First-principles data

Crystal  Symmetry  Method  Result
CsTlGeI4  I4mm  r²SCAN+rVV10  distance to the next valence band 1.16 eV
C6H8CdClO3P  C2/c  r²SCAN+rVV10 shifted to the HSE06 gap  refractive index at long wavelengths 1.77; electronic permittivity 3.12; refractive index at 589 nm 1.80; birefringence at long wavelengths 0.178; birefringence at 589 nm 0.203; Abbe number 28